formula, space group, method, result
monoclinic Sr₃Ca₂Pt₂, C2/m, DFT-r2SCAN, calculated band gap with spin-orbit coupling 0.00 eV
cubic Zr₄CoGa₁₂, Im3̄m, DFT-r2SCAN, permittivity at 633 nm (ε1) -2.1; permittivity at 633 nm (ε2) 20